Ca/1T-PtSe2 monolayer with one upper-face Se monovacancy (one Ca atom, no substrate), transition state for permeation through the layer
functional: r²SCAN+rVV10
h above the central plane of the sheet: 0.23 Å
Bader charge of Ca: 1.46 e
m_Hirshfeld(Ca): 0.04 μ_B
total spin moment of the cell: 2 μ_B
shortest Ca-Pt distance: 2.66 Å
shortest Ca-Se distance: 2.82 Å

one Cs atom on a substrate-free 1H-MoTe2 single layer with an isolated Te vacancy in the upper atomic plane of Te, landing site when arriving from above
functional: r²SCAN+rVV10
remark: this method missed its lab check
h above the central plane of the sheet: 3.79 Å